Computed values

Li2CaC2O6 (R-3) by r²SCAN + SOC => spin splitting of the valence band 0.00 meV, linear spin-splitting coefficient for holes 0.00 eV Å, SOC-induced conduction-band spin splitting 0.00 meV, SOC-induced spin-splitting parameter α (conduction band) 0.00 eV Å
Ti3CO3 (P2_1/m) by r²SCAN => average partial charge on titanium by Bader partitioning 1.95 e, average partial charge on carbon by Bader partitioning -1.97 e, average partial charge on oxygen by Bader partitioning -1.30 e
KFr4P4 (Cm) by r²SCAN+rVV10 => distance to the convex hull 14 meV/atom, ρ 5.31 g/cm3, ΔEf with SOC -0.491 eV per atom
GaCuSc2 (Fm-3m) by r²SCAN => mean atoms-in-molecules (AIM) basin volume for Sc 11.8 Å^3, mean atoms-in-molecules (AIM) basin volume for Cu 21.8 Å^3, mean atoms-in-molecules (AIM) basin volume for Ga 26.2 Å^3
AlCo2ZrY (Imm2) by r²SCAN => Co–Co nearest-neighbor distance 2.26 Å, nearest-neighbour bond length d(Co–Al) 2.56 Å, nearest-neighbour bond length d(Y–Co) 2.76 Å, nearest-neighbour bond length d(Zr–Co) 2.79 Å
LaPb2KCl8 (Pmmm) by r²SCAN+rVV10 shifted to the HSE06 gap => a-axis refractive index at 589 nm 1.98, refractive index along the b axis at 589 nm 2.00, refractive index n in the crystallographic c direction at λ = 589 nm 1.99
Ga4Pt4Ba (P4_2/nmc) by r²SCAN => magnitude of e²qQ/h at the Ga site 9.70 MHz, highest Ga NQR frequency 4.89 MHz
Y2Ir5B4 (Fmmm) by r²SCAN (remark: metallic, and in good metals electrons carry most of the heat) => ratio of bulk to shear moduli (K/G) 1.91, vl 5.51 km s⁻¹, vt 3.06 km s⁻¹, average speed of sound 3.40 km s⁻¹, TD 423 K, κ_min 1.1 W m-1 K-1
MnBi3Na4Se8 (R-3m) by r²SCAN+rVV10 => nearest-neighbour bond length d(Mn–Se) 2.70 Å, nearest-neighbour bond length d(Bi–Se) 2.92 Å, nearest-neighbour bond length d(Na–Se) 2.95 Å
NiMn5(PO4)6 (R3) by r²SCAN+U => electron occupation of the 2p subshell per oxygen atom 5.0, centroid of the occupied O 2p PDOS (E_VBM = 0) -3.71 eV
PdRh2CaC (P4/mmm) by r²SCAN => nearest-neighbour bond length d(Rh–C) 2.05 Å, nearest-neighbour bond length d(Pd–C) 2.16 Å, nearest-neighbour bond length d(Ca–Pd) 2.89 Å
SnRuHf (Pnma) by r²SCAN => cell volume per atom 19 A^3/atom